Computed values

Calculations on the third transition state in the aqueous cleavage of the Si-N bond of Si(NH2)(OH)2-N(SiH3)2 (a cluster model of silicon nitride) by H3PO4 with H3O⁺ (3 further explicit waters, etchant at 1 mol/L, its parts already together, associative path; at this point: Si-N breaks) with ωB97M-V/SMD//B3LYP-D4 yield a Si–N(leaving group) Wiberg bond index of 0.17, an IAO partial charge of the central Si of 1.91 e and an IAO atomic charge on the departing N atom of -1.14 e.
Calculations on aqueous-phase scission of the silicon–oxygen bond in Si(OH)2F-OSi(OH)3 (a molecular model for SiO2) by HF (microsolvated by 2 extra waters, 1 mol/L etchant, associative route) with PBE0-D3(BJ)/SMD//B3LYP-D4 (remark: this method missed its lab check; the change with temperature is unreliable) yield a lg(k/s⁻¹) per bond from Eyring theory at 80 °C and c(etchant) = 1 mol/L of 5.0.
With transition-state theory on rev-vdW-DF2//r²SCAN+rVV10, we obtain for the reaction GeH3SiH3(g) → GeH3* + SiH3* (dissociative adsorption) at two bonded surface atoms (bare Ge and bare Ge) on otherwise hydrogen-covered germanium (110) surface (slab model with a 1.36 nm² lateral cell) (remark: r2SCAN+rVV10 missed its lab check on barriers; a lower path may exist) a log10 of the rate in s⁻¹ per unoccupied site for gas-phase reactant at 1 Torr crossing the barrier at 300 °C of -1.6, a log10 of the rate in s⁻¹ per unoccupied site for gas-phase reactant at 1 Torr crossing the barrier at 400 °C of -1.2, a log10 of the rate in s⁻¹ per unoccupied site for gas-phase reactant at 1 Torr crossing the barrier at 500 °C of -0.8, a log10 of the rate constant in s⁻¹ from the adsorbed state at 300 °C of 6.4, a log10 of the rate constant in s⁻¹ from the adsorbed state at 400 °C of 7.2 and a log10 of the rate constant in s⁻¹ from the adsorbed state at 500 °C of 7.8.
With optB86b-vdW on r²SCAN geometries, we obtain for Bi diffusion by exchange with a vacancy in cubic iridium (space group Fm-3m) (substitutional on the Ir site, paired with V_Ir) (remark: the same calculation in r2SCAN missed its lab check on differences between solutes) a Q with thermal equilibrium vacancies of 3.53 eV and a diffusion activation energy at constant vacancy concentration of 1.77 eV.